Task: estimate the ωB97M-V/SMD//B3LYP-D4 with no outer waters result for aqueous-phase [Au(CH4N2S)(H2O)]+ (linear, singlet, ligand bound by 1 S; ligand, in any protonation state: thiourea).
Answer: intrinsic atomic orbital charge on Au 0.45 e, intrinsic atomic orbital charge on the thiourea ligand 0.39 e, intrinsic atomic orbital charge on the water ligand 0.16 e and intrinsic atomic orbital charge on the most positive H 0.450 e

Task: estimate the ωB97M-V/SMD//B3LYP-D4 with no outer waters result for aqueous [Au(C6H5N3)(H2O)3]³⁺ (square planar, singlet, ligand bound by 1 ring N, protonated at ring N; ligand, in any protonation state: benzotriazole).
Answer: intrinsic atomic orbital charge on Au 1.57 e, intrinsic atomic orbital charge on the benzotriazole ligand 0.48 e, mean intrinsic atomic orbital charge per water ligand 0.31 e and intrinsic atomic orbital charge on the most positive H 0.484 e

Task: estimate the ωB97M-V/SMD//B3LYP-D4 with no outer waters result for aqueous [Au(NH3)2(OH)(H2O)]²⁺ (square planar, singlet).
Answer: intrinsic atomic orbital charge on Au 1.44 e, mean intrinsic atomic orbital charge per ammonia ligand 0.38 e, intrinsic atomic orbital charge on the hydroxide ligand -0.43 e, intrinsic atomic orbital charge on the water ligand 0.23 e and intrinsic atomic orbital charge on the most positive H 0.466 e

Task: estimate the ωB97M-V/SMD//B3LYP-D4 with no outer waters result for aqueous-phase [AuCl3(OH)]− (square planar, singlet).
Answer: intrinsic atomic orbital charge on Au 1.19 e, mean intrinsic atomic orbital charge per Cl ligand -0.55 e, intrinsic atomic orbital charge on the hydroxide ligand -0.55 e and intrinsic atomic orbital charge on the most positive H 0.386 e

Task: estimate the ωB97M-V/SMD//B3LYP-D4 with no outer waters result for [AuCl2(OH)(H2O)] in water (square planar, singlet).
Answer: intrinsic atomic orbital charge on Au 1.30 e, mean intrinsic atomic orbital charge per Cl ligand -0.53 e, intrinsic atomic orbital charge on the hydroxide ligand -0.45 e, intrinsic atomic orbital charge on the water ligand 0.21 e and intrinsic atomic orbital charge on the most positive H 0.459 e

Task: estimate the ωB97M-V/SMD//B3LYP-D4 with no outer waters result for [Au(OH)3(H2O)] in water (square planar, singlet).
Answer: intrinsic atomic orbital charge on Au 1.47 e, mean intrinsic atomic orbital charge per hydroxide ligand -0.56 e, intrinsic atomic orbital charge on the water ligand 0.20 e and intrinsic atomic orbital charge on the most positive H 0.456 e

Task: estimate the ωB97M-V/SMD//B3LYP-D4 with no outer waters result for [Au(C2H5NO2)(OH)(H2O)2]²⁺ dissolved in water (square planar, singlet, ligand bound by 1 amine N, protonated at carboxyl O; ligand, in any protonation state: glycinate).
Answer: intrinsic atomic orbital charge on Au 1.47 e, intrinsic atomic orbital charge on the glycinate ligand 0.50 e, intrinsic atomic orbital charge on the hydroxide ligand -0.44 e, mean intrinsic atomic orbital charge per water ligand 0.24 e and intrinsic atomic orbital charge on the most positive H 0.466 e

Task: estimate the ωB97M-V/SMD//B3LYP-D4 with no outer waters result for aqueous-phase [Au(NH3)2]+ (linear, singlet).
Answer: intrinsic atomic orbital charge on Au 0.47 e, mean intrinsic atomic orbital charge per ammonia ligand 0.27 e and intrinsic atomic orbital charge on the most positive H 0.355 e

Task: estimate the ωB97M-V/SMD//B3LYP-D4 with no outer waters result for aqueous-phase [Au(NH2OH)(H2O)]+ (linear, singlet, ligand bound by 1 amine N, protonated at O on N; ligand, in any protonation state: hydroxylamine).
Answer: intrinsic atomic orbital charge on Au 0.55 e, intrinsic atomic orbital charge on the NH2OH ligand 0.26 e, intrinsic atomic orbital charge on the water ligand 0.19 e and intrinsic atomic orbital charge on the most positive H 0.455 e